According to DFT (PBEsol), the point defect V_O⁰ (site 4 of 4) in TiHf₂NbO₈ (P1) (36-atom host supercell) has an average DOS within approximately ±0.4 eV of the Fermi level of 0.474 states/eV per atom, a spin polarization near the Fermi level of 30.67 %, a net magnetic moment of the simulation cell (spin only) of 1.856 μB and a highest spin moment of any atom of 0.328 μB. According to DFT (LDA), the point defect Yᵢ⁰ in Mg₃Y₃PdAuCu (P3) (27-atom host supercell) (remark: doubtful: a label or description may not fit the structure that was computed) has an average DOS within approximately ±0.4 eV of the Fermi level of 0.709 states/eV per atom. At the DFT (LDA) level, Mg₃NiIn₃Ge₂ (10-10) (P-62m) (18.8 Å thin film) (remark: doubtful: it includes the strain energy of another functional's geometry) shows a specific surface energy of 0.74 J/m2. At the DFT (LDA) level, RhCoP (1 0 1) (P4/nmm) (9.0 Å thin film) shows a net magnetization of 0.11 μB/atom.